H/Ru(10-10) with 2.2 H atoms nm⁻² adsorbed on the originally clean surface (surface area of 0.92 nm² per cell) was studied in rev-vdW-DF2//r2SCAN+rVV10 (remark: its electronic state is in doubt; r2SCAN+rVV10 missed its lab check on level shifts; r2SCAN+rVV10's magnetism here may be an artefact), where its work function equals 5.21 eV and its change in work function from the unmodified surface equals 0.20 eV.
Within RPBE at r2SCAN's lattice, the (N<sub>O</sub>–H<sub>i</sub>) defect complex in rhombohedral LAO (charge 0, C1 symmetry, local vibrational mode: the highest of 2, mainly a stretch of N-H) is found to have a harmonic wavenumber of 3457 cm-1.